Simulation summary

| Compound | Symmetry | System | Functional | Remark | Result |
|---|---|---|---|---|---|
| PtAs2 (platinum diarsenide) | #205 | H interstitial | DFT-HSE06 | - | (0/+) level relative to the valence band maximum 0.61 eV; (0/+) level's depth below the conduction band minimum 0.00 eV |
| Bi2O2(SeO4) | #68 | Bi self-interstitial | DFT-HSE06 | - | (+/3+) level relative to the valence band maximum 2.48 eV; (+/3+) level's depth below the conduction band minimum 1.05 eV |
| AgZnPO4 (silver zinc phosphate) | #4 | Li substitutional on Zn, 2a site at (0.48, 0.69, 0.17) | r2SCAN with HSE06 band edges | further charges may be stable | (-/0) level relative to the valence band maximum 1.73 eV; (-/0) level's depth below the conduction band minimum 2.17 eV |
| theta-Al2O3 | C2/m | Si on Al's site | DFT-HSE06 | - | (-/+) level relative to the valence band maximum 6.18 eV; (-/+) level's depth below the conduction band minimum 0.38 eV |
| CuBO2 | #122 | Si substitutional on B | DD-RSH-CAM | - | (-/+) level relative to the valence band maximum 4.32 eV; (-/+) level's depth below the conduction band minimum 0.45 eV |
| Li2Mg2(SO4)3 | #60 | Li on the Mg site | DD-RSH-CAM | further charges may be stable | (-/0) level relative to the valence band maximum 3.06 eV; (-/0) level's depth below the conduction band minimum 7.98 eV |
| Sr2RhSbO6 | #14 | Si substitutional on Sb | r2SCAN with HSE06 band edges | - | (-/0) level relative to the valence band maximum 0.12 eV; (-/0) level's depth below the conduction band minimum 1.91 eV |
| ordered Mg0.4Cd0.6Se | #119 | Cd on the Mg site | DD-RSH-CAM | further charges may be stable | (0/2+) level relative to the valence band maximum 0.13 eV; (0/2+) level's depth below the conduction band minimum 2.80 eV |
| CdZn3Se4 | Amm2 | Se vacancy, site 2b at 0.5 0 0.86 | r2SCAN+rVV10 with HSE06 band edges | - | (0/2+) level relative to the valence band maximum 0.62 eV; (0/2+) level's depth below the conduction band minimum 1.41 eV |
| PtP2S6 | C2 | Cl on S's site, site 4c at 0.24 -0.0 0.76 | r2SCAN+rVV10 with HSE06 band edges | - | (0/+) level relative to the valence band maximum 0.74 eV; (0/+) level's depth below the conduction band minimum 1.17 eV; (-/0) level relative to the valence band maximum 1.73 eV; (-/0) level's depth below the conduction band minimum 0.18 eV |
| beta-Ga2O3 | C2/m | N on O's site next to a vacancy of O | DFT-r2SCAN | - | (2+/3+) level relative to the valence band maximum -0.02 eV; (+/2+) level relative to the valence band maximum 0.67 eV; (-/+) level relative to the valence band maximum 2.25 eV |
| GaN (gallium nitride) | - | vacancy-P pair (V(N)–P(N)) | DFT-HSE06 | - | (+/3+) level relative to the valence band maximum 0.42 eV; (+/3+) level's depth below the conduction band minimum 2.77 eV; (0/+) level relative to the valence band maximum 2.71 eV; (0/+) level's depth below the conduction band minimum 0.49 eV; (-/0) level relative to the valence band maximum 2.84 eV; (-/0) level's depth below the conduction band minimum 0.36 eV |
| Ag10Si4O13 | #2 | F substitutional on O, crystallographic site 2i, (x, y, z) = (0.02, 0.79, 0.12) | DFT-HSE06 | - | (0/+) level relative to the valence band maximum 1.58 eV; (0/+) level's depth below the conduction band minimum 0.05 eV |
| ordered AgInSe1.5S0.5 | #5 | In on the Ag site | DFT-HSE06 | further charges may be stable | (+/2+) level relative to the valence band maximum 1.11 eV; (+/2+) level's depth below the conduction band minimum 0.05 eV; (0/+) level relative to the valence band maximum 1.15 eV; (0/+) level's depth below the conduction band minimum 0.01 eV |
| ordered Mg0.5Cd0.25Zn0.25S | #121 | N substitutional on S | DFT-HSE06 | - | (+/2+) level relative to the valence band maximum 0.35 eV; (+/2+) level's depth below the conduction band minimum 3.11 eV; (-/+) level relative to the valence band maximum 1.02 eV; (-/+) level's depth below the conduction band minimum 2.44 eV |
| BaLa2ZnO5 | #140 | H interstitial | r2SCAN with HSE06 band edges | - | (-/+) level relative to the valence band maximum 3.29 eV; (-/+) level's depth below the conduction band minimum 1.36 eV |